Simulation summary

With ωB97M-V//r²SCAN+rVV10, we obtain for the reaction C10H23OSi* + H* → C10H24OSi at a full inhibitor layer of (dimethylamino)dimethyl(octyl)silane (bound by SiMe2(nOct)(NMe2) + H* → SiC10H23* + C2H7N; 2.7 per nm²) on amorphous Al2O3 with 7.2 OH per nm² (1.11 nm² cell) (remark: r2SCAN+rVV10 missed its lab check on layers' densities and losses; crowded by its periodic images; one patch of a glass that a learned potential made; the slab has a lower form) an activation barrier of 0.48 eV. With HSE06-D3(BJ)//r²SCAN+rVV10, we obtain for the reaction O-H* + HfCl4 → O-HfCl3* + HCl on amorphous HfO$_2$ with 6.7 OH per 100 Å² of surface (1.19 nm² periodic slab model) (remark: r2SCAN+rVV10 missed its lab check on barriers; one patch of a glass that a learned potential made) an activation barrier (from the adsorbed state) of 1.26 eV and a transition-state energy (relative to the separated reactants) of -1.77 eV. With HSE06-D3(BJ)//r²SCAN+rVV10 with a CCSD(T) cluster correction, we obtain for the etch step (*O)2(*S)SiF + HF(g) + H2O(g) → (*O)2SiF2 + *SH + H2O(g) (HF breaking the Si-S back bond, with H2O as the proton's relay; S in place of one of the site's O neighbours) on α-cristobalite SiO2(101) with 4.9 single silanols per nm² (1.63 nm² cell) (remark: r2SCAN+rVV10 missed its lab check on barriers) an activation barrier (from the adsorbed state) of 1.27 eV, a transition-state energy (relative to the separated reactants) of 0.05 eV, a reverse barrier (from the adsorbed products) of 0.50 eV and an overall barrier (largest rise from any state to a later one, desorption included) of 1.27 eV. Calculations on the reaction MoF6 → MoF5* + F* (dissociative adsorption) on clean ruthenium (0001) surface (1.01 nm² simulation cell) with rev-vdW-DF2//r²SCAN+rVV10 (remark: r2SCAN+rVV10 missed its lab check on barriers; a barrierless path may exist) yield an activation barrier (from the adsorbed state) of 0.05 eV, a transition-state energy (relative to the separated reactants) of -1.45 eV, a reverse barrier of 0.45 eV and an overall barrier (largest rise from any state to a later one) of 0.05 eV. Calculations on the reaction HfI4 → HfI3* + I* (opening one of the surface's Si-Si bonds) on H-capped silicon (100)-(2×1) surface, one H on each atom of the dimers (1.18 nm² periodic slab model) with HSE06-D3(BJ)//r²SCAN+rVV10 (remark: r2SCAN+rVV10 missed its lab check on barriers; a lower path may exist) yield an activation barrier (from the adsorbed state) of 2.18 eV and a transition-state energy (relative to the separated reactants) of 1.35 eV. With ωB97M-V//r²SCAN+rVV10, we obtain for the etch step (*Ge)2(*SiH)GeF + HF(g) → (*Ge)(*SiH)GeF2 + *GeH (HF breaking the Ge-Ge back bond) on Si$_{0.5}$Ge$_{0.5}$(100)(2×1) with one H per dimer atom (in-plane supercell area: 1.22 nm2) (remark: r2SCAN+rVV10 missed its lab check on barriers; one random arrangement of the alloy) an activation barrier (from the adsorbed state) of 1.93 eV, a transition-state energy (relative to the separated reactants) of 1.39 eV and a reverse barrier of 1.41 eV. With optB88-vdW//r²SCAN+rVV10, we obtain for the reaction NH2* + benzaldehyde → N=C7H6* + H2O on amorphous Si$_3$N$_4$ surface with 4.3 NH$_2$ nm⁻² and 4.3 NH nm⁻² (1.16 nm² periodic slab model) (remark: r2SCAN+rVV10 missed its lab check on barriers; its edge-sharing tetrahedra may be unusually reactive; one patch of a glass that a learned potential made; the saddle may be that of another motion; the slab has a lower form) an activation barrier (from the adsorbed state) of 1.64 eV and a transition-state energy (relative to the separated reactants) of 0.75 eV. With HSE06-D3(BJ)//r²SCAN+rVV10, we obtain for the reaction Be (adatom) + Al (top layer) → Be (top layer) + Al (adatom) (an adatom's exchange into the top layer) on AlN(10$\bar{1}$0) clean surface (1.23 nm² simulation cell) (remark: not checked against measurements) an activation barrier of 1.12 eV and a reverse barrier of 1.67 eV. Calculations on the reaction N-H* + Hf(NO3)4 → N-Hf(NO3)3* + HNO3 on AlN(0001) with 3/4 ML NH$_2$ and 1/4 ML NH$_3$ on the top-layer Al atoms (1.00 nm² periodic slab model) with r²SCAN+rVV10 (remark: this method missed its lab check on barriers; a higher saddle may lie on the way; the adsorbed molecule has a nearly broken bond; the polar slab has an unscreened field) yield an activation barrier (from the adsorbed state) of 1.90 eV. Calculations on the reaction SiMe3Cl → SiC3H9* + Cl* (SiMe3Cl = chlorotrimethylsilane) on bare (100) face of TiN (1.16 nm² periodic slab model) with RPBE//r²SCAN+rVV10 (remark: r2SCAN+rVV10 missed its lab check on barriers; its electronic state is in doubt) yield an activation barrier (from the adsorbed state) of 1.47 eV and a transition-state energy (relative to the separated reactants) of 1.84 eV. With r²SCAN+rVV10, we obtain for the reaction 2 As (top layer) → As2(g) + a dimer vacancy (desorption of a group V dimer) at the two atoms of one dimer (bare As and bare As) on clean Ge(001)-2×1 (2.56 nm² cell) (remark: not checked against measurements; no saddle was found) an activation barrier of 4.69 eV. Calculations on the reaction Si-N + CH3OH → Si-OCH3 + H-N of one molecule with one Si-N bond in Si$_{44}$N$_{62}$H$_{26}$ model of a-SiN:H with 20% hydrogen content (attack on Si bonded to 4 N, cleaving one typical 1.76 Å bond to N that links 3 Si, at 120° and 122° to that bond) with r²SCAN+rVV10 (remark: barely checked against measurements; the glass is a bond-switching model; other bonds change too; probably about 0.2 eV too low, to judge by coupled cluster on molecules; the highest of 2 saddles; the attacked bond doesn't fully break; a higher saddle may lie on the way) yield an activation barrier (from the molecule's lowest state beside the bond) of 2.65 eV. With optB88-vdW//r²SCAN+rVV10, we obtain for the reaction AcOH → C2H3O2* + H* (by C-H scission; AcOH = acetic acid) on clean (110) surface of molybdenum (1.12 nm² periodic slab model) (remark: r2SCAN+rVV10 missed its lab check on barriers; the adsorbed molecule has a nearly broken bond) an activation barrier (from the adsorbed state) of 0.79 eV. With HSE06-D3(BJ)//r²SCAN+rVV10, we obtain for the reaction SiH2CH3* → SiH* + CH4(g) (elimination from an adsorbed fragment; the group's CH3 leaves with one of its own H atoms) at the two atoms of one dimer (Ge-SiH2CH3 and Ge-H) on otherwise H-covered Ge(001)-2×1 (2.56 nm² cell) (remark: not checked against measurements) an activation barrier (from the start of the path) of 2.84 eV, a reverse barrier (from the adsorbed products) of 1.25 eV and an overall barrier (largest rise from any state to a later one, desorption included) of 2.84 eV. With r²SCAN+rVV10, we obtain for the etch step CF4(g) → CF3 (on 1 Ga and 1 N) + F (on 1 Ga) (CF4 breaking its C-F bond) on bare (10$\bar{1}$0)-oriented GaN substrate (lateral cell size: 0.99 nm²) (remark: not checked against measurements) an activation barrier (from the adsorbed state) of 1.69 eV, a transition-state energy (relative to the separated reactants) of 1.37 eV, a reverse barrier of 4.26 eV and an overall barrier (largest rise from any state to a later one) of 1.69 eV. With HSE06-D3(BJ)//r²SCAN+rVV10, we obtain for the reaction SiH2Cl2(g) → SiH2Cl* + Cl* (dissociative adsorption) at the two atoms of one dimer (bare Si and bare Si) on H-covered silicon (001) surface with 2×1 periodicity, apart from the reaction site, containing one subsurface Sb atom just under the reaction site (2.36 nm² simulation cell) (remark: r2SCAN+rVV10 missed its lab check on barriers) an activation barrier (from the adsorbed state) of 0.38 eV, a transition-state energy (relative to the separated reactants) of -0.17 eV, a reverse barrier of 1.39 eV and an overall barrier (largest rise from any state to a later one) of 0.38 eV. With RPBE//r²SCAN+rVV10, we obtain for the reaction BH2* → BH* + H* (decomposition of an adsorbed fragment; the group's H moves to a surface Si atom that is three or more bonds from its site, and its B atom bonds to a surface Si atom that is two bonds from its site) at the two atoms of one dimer (Si-BH2 and Si-H) on otherwise clean Si(001)-2×1, with one C atom just under the site (2.36 nm² cell) (remark: r2SCAN+rVV10 missed its lab check on barriers; the surface rearranged as it relaxed) an activation barrier of 0.87 eV and a reverse barrier of 1.03 eV.